Computed values

compound  symmetry  theory  atomic volume [Å3/atom]
InGaY4Sb6  Cm  r²SCAN  35.1